According to r2SCAN+rVV10, Ti2IrSe6 (C2/m, No. 12) has a plasma frequency of 2.14 eV, a √⟨v_F²⟩ of 4.08 ×10⁵ m/s, a ρ_0 × λ of 49.5 ×10⁻¹⁶ Ω m², a min. plasma freq. of 0.56 eV, a maximum plasma frequency of 3.60 eV and a ρλ product along the best axis of 18.0 ×10⁻¹⁶ Ω m².

At the r²SCAN level, ordered LaGe0.5Si0.5 (Cmc21, No. 36) shows a plasma frequency of 2.93 eV, a √⟨v_F²⟩ of 3.62 ×10⁵ m/s, a ρ_0 × λ of 21.7 ×10⁻¹⁶ Ω m², a min. plasma freq. of 2.50 eV, a maximum plasma frequency of 3.32 eV and a ρλ product along the best axis of 17.8 ×10⁻¹⁶ Ω m².

According to r2SCAN+rVV10, SrMnC (P4/nmm) has a plasma frequency of 2.21 eV, a √⟨v_F²⟩ of 3.83 ×10⁵ m/s, a ρ_0 × λ of 39.5 ×10⁻¹⁶ Ω m², a min. plasma freq. of 0.46 eV, a maximum plasma frequency of 2.69 eV and a ρλ product along the best axis of 26.9 ×10⁻¹⁶ Ω m².

According to r²SCAN, Ni2Rh9Pt (P4/mmm) has a plasma frequency of 4.92 eV, a √⟨v_F²⟩ of 3.35 ×10⁵ m/s, a ρ_0 × λ of 7.63 ×10⁻¹⁶ Ω m², a min. plasma freq. of 3.74 eV, a maximum plasma frequency of 5.41 eV and a ρλ product along the best axis of 6.41 ×10⁻¹⁶ Ω m².

At the r²SCAN level, Sr6CuAg3 (P21/m, No. 11) shows a plasma frequency of 2.11 eV, a √⟨v_F²⟩ of 2.74 ×10⁵ m/s, a ρ_0 × λ of 33.8 ×10⁻¹⁶ Ω m², a min. plasma freq. of 2.00 eV, a maximum plasma frequency of 2.19 eV and a ρλ product along the best axis of 29.9 ×10⁻¹⁶ Ω m².

According to r²SCAN, rhombohedral Gd2Co7 has a plasma frequency of 2.63 eV, a √⟨v_F²⟩ of 1.94 ×10⁵ m/s, a ρ_0 × λ of 21.1 ×10⁻¹⁶ Ω m², a min. plasma freq. of 2.48 eV, a maximum plasma frequency of 2.70 eV and a ρλ product along the best axis of 19.5 ×10⁻¹⁶ Ω m².

According to r²SCAN, Y6Rh2Ga (Immm, No. 71) has a plasma frequency of 1.59 eV, a √⟨v_F²⟩ of 1.88 ×10⁵ m/s, a ρ_0 × λ of 40.2 ×10⁻¹⁶ Ω m², a min. plasma freq. of 1.43 eV, a maximum plasma frequency of 1.88 eV and a ρλ product along the best axis of 28.8 ×10⁻¹⁶ Ω m².

According to r²SCAN, Y2Rh6SiB (Fm-3m) has a plasma frequency of 2.73 eV, a √⟨v_F²⟩ of 2.48 ×10⁵ m/s and a ρ_0 × λ of 18.5 ×10⁻¹⁶ Ω m².

At the r²SCAN level, Nb3Mo (Fm-3m, No. 225) shows a plasma frequency of 8.55 eV, a √⟨v_F²⟩ of 6.75 ×10⁵ m/s and a ρ_0 × λ of 4.95 ×10⁻¹⁶ Ω m².

At the r²SCAN level, ThCu6 (Pnma, No. 62) shows a plasma frequency of 3.38 eV, a √⟨v_F²⟩ of 3.83 ×10⁵ m/s, a ρ_0 × λ of 17.8 ×10⁻¹⁶ Ω m², a min. plasma freq. of 3.20 eV, a maximum plasma frequency of 3.64 eV and a ρλ product along the best axis of 15.9 ×10⁻¹⁶ Ω m².

According to r²SCAN, ScNi4In (F-43m, No. 216) has a plasma frequency of 3.54 eV, a √⟨v_F²⟩ of 2.96 ×10⁵ m/s and a ρ_0 × λ of 12.0 ×10⁻¹⁶ Ω m².

At the r2SCAN+rVV10 level, Sr2AuTe (Cmcm) shows a plasma frequency of 2.84 eV, a √⟨v_F²⟩ of 4.90 ×10⁵ m/s, a ρ_0 × λ of 32.8 ×10⁻¹⁶ Ω m², a min. plasma freq. of 0.83 eV, a maximum plasma frequency of 3.65 eV and a ρλ product along the best axis of 20.9 ×10⁻¹⁶ Ω m².

According to r²SCAN, Rh2TaIn (P4/mmm, No. 123) has a plasma frequency of 5.34 eV, a √⟨v_F²⟩ of 5.60 ×10⁵ m/s, a ρ_0 × λ of 10.7 ×10⁻¹⁶ Ω m², a min. plasma freq. of 4.98 eV, a maximum plasma frequency of 6.00 eV and a ρλ product along the best axis of 10.7 ×10⁻¹⁶ Ω m².

According to r²SCAN, Sc6Ga2CO (P4/mmm, No. 123) has a plasma frequency of 2.73 eV, a √⟨v_F²⟩ of 3.05 ×10⁵ m/s, a ρ_0 × λ of 20.8 ×10⁻¹⁶ Ω m², a min. plasma freq. of 2.61 eV, a maximum plasma frequency of 2.79 eV and a ρλ product along the best axis of 19.9 ×10⁻¹⁶ Ω m².

At the r²SCAN level, Sr2Pt2Au (C2/c, No. 15) shows a plasma frequency of 3.11 eV, a √⟨v_F²⟩ of 5.78 ×10⁵ m/s, a ρ_0 × λ of 31.0 ×10⁻¹⁶ Ω m², a min. plasma freq. of 2.59 eV, a maximum plasma frequency of 3.71 eV and a ρλ product along the best axis of 23.8 ×10⁻¹⁶ Ω m².

According to r²SCAN, TiTaZn4 (Pmmm, No. 47) has a plasma frequency of 3.12 eV, a √⟨v_F²⟩ of 3.44 ×10⁵ m/s, a ρ_0 × λ of 18.6 ×10⁻¹⁶ Ω m², a min. plasma freq. of 2.20 eV, a maximum plasma frequency of 4.36 eV and a ρλ product along the best axis of 10.7 ×10⁻¹⁶ Ω m².

According to r²SCAN, Ni6PtB3 (P21/m) has a plasma frequency of 3.23 eV, a √⟨v_F²⟩ of 2.83 ×10⁵ m/s, a ρ_0 × λ of 14.4 ×10⁻¹⁶ Ω m², a min. plasma freq. of 2.91 eV, a maximum plasma frequency of 3.55 eV and a ρλ product along the best axis of 11.9 ×10⁻¹⁶ Ω m².

According to r²SCAN, TiV2Ir (F-43m) has a plasma frequency of 4.18 eV, a √⟨v_F²⟩ of 4.11 ×10⁵ m/s, a ρ_0 × λ of 12.3 ×10⁻¹⁶ Ω m² and a charge-current spin polarization P_j of -64 %.

According to r²SCAN, BaMgAu2 (R-3m) has a plasma frequency of 4.84 eV, a √⟨v_F²⟩ of 6.90 ×10⁵ m/s, a ρ_0 × λ of 15.7 ×10⁻¹⁶ Ω m², a min. plasma freq. of 3.47 eV, a maximum plasma frequency of 5.40 eV and a ρλ product along the best axis of 13.5 ×10⁻¹⁶ Ω m².

According to r²SCAN, ScNi4Sn (F-43m, No. 216) has a plasma frequency of 2.97 eV, a √⟨v_F²⟩ of 2.66 ×10⁵ m/s and a ρ_0 × λ of 15.6 ×10⁻¹⁶ Ω m².

At the r²SCAN level, CaLa3Ir8 (R3m, No. 160) shows a plasma frequency of 2.61 eV, a √⟨v_F²⟩ of 2.49 ×10⁵ m/s, a ρ_0 × λ of 19.5 ×10⁻¹⁶ Ω m², a min. plasma freq. of 2.44 eV, a maximum plasma frequency of 2.70 eV and a ρλ product along the best axis of 18.3 ×10⁻¹⁶ Ω m².

According to r²SCAN, YPt (Cmcm, No. 63) has a plasma frequency of 5.00 eV, a √⟨v_F²⟩ of 5.60 ×10⁵ m/s, a ρ_0 × λ of 11.7 ×10⁻¹⁶ Ω m², a min. plasma freq. of 3.84 eV, a maximum plasma frequency of 5.95 eV and a ρλ product along the best axis of 8.68 ×10⁻¹⁶ Ω m².

At the r²SCAN level, ordered Ba2.5Sr0.5Ga2 (C2/m, No. 12) shows a plasma frequency of 1.47 eV, a √⟨v_F²⟩ of 2.50 ×10⁵ m/s, a ρ_0 × λ of 61.7 ×10⁻¹⁶ Ω m², a min. plasma freq. of 0.89 eV, a maximum plasma frequency of 2.05 eV and a ρλ product along the best axis of 35.0 ×10⁻¹⁶ Ω m².

According to r²SCAN, Hf4V2Ga3C3 (C2/c) has a plasma frequency of 2.32 eV, a √⟨v_F²⟩ of 2.82 ×10⁵ m/s, a ρ_0 × λ of 29.9 ×10⁻¹⁶ Ω m², a min. plasma freq. of 1.52 eV, a maximum plasma frequency of 2.65 eV and a ρλ product along the best axis of 25.0 ×10⁻¹⁶ Ω m².